Simulation summary

Task: estimate the r2SCAN+rVV10 result for the reaction Si-O + CH3OH → Si-OCH3 + H-O of one molecule with one Si-O bond in SiCO glass without hydrogen (carbon content 9 at.%, represented by Si$_{42}$C$_{10}$O$_{64}$) (one site selected for low final-state energy, d(Si–O) = 1.68 Å, ∠Si–O–Si = 125°, attacked Si with 3 O and 1 C neighbors, leaving O with 2 Si) (remark: the glass is a bond-switching model).
Answer: ΔE$_{ZPE}$ (free gas + empty glass → pre-reactive complex) 0.08 eV, zero-point energy (ZPE) contribution to the transition state energy, referenced to the isolated molecule and the empty glass 0.01 eV and reaction-energy zero-point correction ΔZPE (free gas and pristine glass as reference) 0.07 eV

Q: What does r2SCAN+rVV10 give for the reaction As-Se + HCl → As-Cl + H-Se of one molecule with one As-Se bond in a-As$_{2}$Se$_{3}$ (one bond chosen as representative, 2.41 Å long, coordination 3 Se at the attacked As and 2 As at the leaving Se, angle at that Se 93°) (remark: a learned potential made the glass)?
A: The ΔE$_{ZPE}$ (free gas + empty glass → pre-reactive complex) is 0.03 eV and the reaction-energy zero-point correction ΔZPE (free gas and pristine glass as reference) is 0.04 eV.

Q: What does r2SCAN+rVV10 give for the reaction Si-O + H2 → Si-H + H-O of one molecule with one Si-O bond in amorphous ZrSiO4 (at one 1.67 Å bond picked for a low product, with the attacked Si bonded to 4 O, and the leaving O to 1 Si and 2 Zr at angles of 98° and 105° to the bond) (remark: a learned potential made the glass)?
A: The ΔE$_{ZPE}$ (free gas + empty glass → pre-reactive complex) is 0.09 eV, the zero-point energy (ZPE) contribution to the transition state energy, referenced to the isolated molecule and the empty glass is 0.14 eV and the reaction-energy zero-point correction ΔZPE (free gas and pristine glass as reference) is 0.25 eV.

Task: estimate the r2SCAN+rVV10 result for the reaction In-O + H2 → In-H + H-O of one molecule with one In-O bond in a-In$_{2}$O$_{3}$ (reaction at one typical 2.23 Å bond, where the attacked In has 6 O ligands and the departing O binds 4 In at 101°, 103° and 114° to that bond) (remark: a learned potential made the glass; other bonds change too).
Answer: ΔE$_{ZPE}$ (free gas + empty glass → pre-reactive complex) 0.19 eV

Q: What does r2SCAN+rVV10 give for the reaction Si-H + H2S → Si-SH + H2 of one molecule with one Si-H bond in a-Si:H with 10 at.% H (H$_{12}$Si$_{108}$ model) (one bond chosen as typical (1.49 Å), attacked Si coordinated by 2 H and 2 Si, leaving H by 1 Si) (remark: a learned potential made the glass; some cells of the glass have a lower form)?
A: The ΔE$_{ZPE}$ (free gas + empty glass → pre-reactive complex) is 0.07 eV, the zero-point energy (ZPE) contribution to the transition state energy, referenced to the isolated molecule and the empty glass is -0.03 eV and the zero-point vibrational energy correction to ΔE$_{rxn}$ (from the separated molecule and glass, by-product taken out to the gas phase) is -0.09 eV.

Q: What does r2SCAN+rVV10 give for the reaction Ge-O + CH3OH → Ge-OCH3 + H-O of one molecule with one Ge-O bond in amorphous GeO2 (at one 1.77 Å bond picked for a low transition state, with the attacked Ge bonded to 4 O, and the leaving O to 2 Ge at an angle of 124° to the bond) (remark: a learned potential made the glass; other bonds change too)?
A: The ΔE$_{ZPE}$ (free gas + empty glass → pre-reactive complex) is 0.08 eV.